Ca4PdAg(101) surface (space group P4/mcc, no. 124) (9.5 Å film) was studied in r2SCAN+rVV10, where its density of states N(E) averaged over approximately EF ± 0.2 eV equals 0.652 states/eV per atom.
W2Mo2Co (space group Cm, no. 8) was studied in r2SCAN, where its cell volume per atom equals 15.0 Å^3/atom.